Computed values

- SiOCH model surface of methylated a-SiO2 (2.8 Si-CH3/nm², 1.4 OH/nm²), reaction O-H* + Al(iBu)3 → O-Al(iBu)2* + isobutane (Al(iBu)3 = triisobutylaluminium) at a full inhibitor layer of (dimethylamino)trimethylsilane (bound by SiMe3(NMe2) + H* → SiC3H9* + C2H7N; 0.7 per nm²), surface cell area 1.45 nm², p = 10 Pa: transition-state theory on optB88-vdW//r2SCAN+rVV10 (remark: not checked against measurements; one patch of a glass that a learned potential made; the slab may have a lower form; with estimated vibrations) activation energy for reaction out of the adsorbed state from the Arrhenius equation at 250 °C 1.48 eV, log10 of the forward rate constant from the adsorbed state (s⁻¹) at 250 °C -2.5, log10 kr (reverse reaction, kr in s⁻¹) at 250 °C -11.7, log10[k_des(product) (s⁻¹)] at 250 °C 11.7, log10 of the reactive uptake coefficient at 250 °C -11.4
- non-crystalline HfO2 with 6.7 surface OH groups per square nanometer, reaction [C2H4S2]H* + Hf(NMe2)4 → [C2H4S2]Hf(NMe2)3* + HNMe2 (Hf(NMe2)4 = tetrakis(dimethylamido)hafnium) at a full inhibitor layer of 1,2-ethanedithiol (bound by ethanedithiol + OH* → C2H5S2* + H2O; 3.3 per nm²), surface cell area 1.19 nm², p = 10 Pa: transition-state theory on rev-vdW-DF2//r2SCAN+rVV10 (remark: not checked against measurements; one patch of a glass that a learned potential made; with estimated vibrations) activation energy for reaction out of the adsorbed state from the Arrhenius equation at 250 °C 0.23 eV, log10 of the forward rate constant from the adsorbed state (s⁻¹) at 250 °C 10.9, log10 kr (reverse reaction, kr in s⁻¹) at 250 °C 8.7, log10 of the reactive uptake coefficient at 250 °C -3.6
- clean tungsten (110) surface, reaction HfCl4 → HfCl3* + Cl* at a full inhibitor layer of octylphosphonic acid (bound by OctPO3H2 → PC8H18O3* + ½ H2; 5.4 per nm²), surface cell area 1.48 nm², p = 10 Pa: transition-state theory on optB88-vdW//r2SCAN+rVV10 (remark: not checked against measurements; a higher saddle may lie on the way; from a constrained structure, not a true saddle; includes a rearrangement of the surface; the inhibitors move aside, over an unknown barrier; with estimated vibrations) activation energy for reaction out of the adsorbed state from the Arrhenius equation at 250 °C 2.57 eV, log10 of the forward rate constant from the adsorbed state (s⁻¹) at 250 °C -13.5, log10 of the reactive uptake coefficient at 250 °C -24.8
- clean TiN(100), reaction [C5H8N]* + Ru(tmm)(CO)3 → [C5H8N]Ru(tmm)(CO)2* + CO (Ru(tmm)(CO)3 = tricarbonyl(trimethylenemethane)ruthenium) at a full inhibitor layer of pentanenitrile (bound by BuCN → C5H8N* + ½ H2; 2.8 per nm²), less one molecule per cell,, surface cell area 1.78 nm², p = 10 Pa: transition-state theory on rev-vdW-DF2//r2SCAN+rVV10 (remark: not checked against measurements; a higher saddle may lie on the way; an unconfirmed saddle; with estimated vibrations) activation energy for reaction out of the adsorbed state from the Arrhenius equation at 250 °C 2.10 eV, log10 of the forward rate constant from the adsorbed state (s⁻¹) at 250 °C -7.2, log10 kr (reverse reaction, kr in s⁻¹) at 250 °C 9.3, log10 of the reactive uptake coefficient at 250 °C -18.0